Computed values

| Crystal | Space group | Case | Functional | Result | lab value |
|---|---|---|---|---|---|
| OsB | P-6m2 | spin polarisation off | r2SCAN | formation energy -0.27 eV/atom | - |
| ZnGaAsS | R3m | - | an optimally tuned hybrid (PBE-based, with a spin-orbit correction) | calculated excess of the least direct gap over the band gap, by the optimally tuned hybrid 0.00 eV | - |
| B-Ta2O5 | C2/c | - | r2SCAN | share of the positive part of the expansion at 300 K that modes with a negative Grüneisen parameter cancel, by r2SCAN 16 %; mean linear thermal expansion at 300 K in the full quasi-harmonic approximation by r2SCAN 3.3 10⁻⁶/K | Ta2O5 (β): linear thermal expansion coefficient = 2.4 10⁻⁶/K (300 K) |
| Pd5BH4 | C2/m | - | PBEsol with the coupling to phonons | Sommerfeld coefficient γ 7.61 mJ/(mol K²) | - |